Calculated properties

Al4Ni2RhRu [R-3m] was studied in r2SCAN meta-GGA, where its density of states within about 0.2 eV of the Fermi level equals 0.508 states/eV per atom.

Ga3PAs2 [P3m1] was studied in DFT-LDA, where its density equals 5.081 g/cm³, its mean distance to the nearest neighbour equals 2.384 Å, its lattice constant a equals 3.916 Å, its lattice constant c equals 19.19 Å and its mean distance from the Ga site to its 4 nearest neighbours equals 2.399 Å.

GeSi3 [P3m1] (+2% (10-10) biaxial strain) was studied in r2SCAN meta-GGA, where its lowest optical phonon at the zone centre (negative if imaginary) equals 98.07 cm⁻¹.

Within DFT (PBEsol), GeSi3O8 [P3] (pressure: 1.5 GPa) is found to have a volume of 16 Å³ per atom.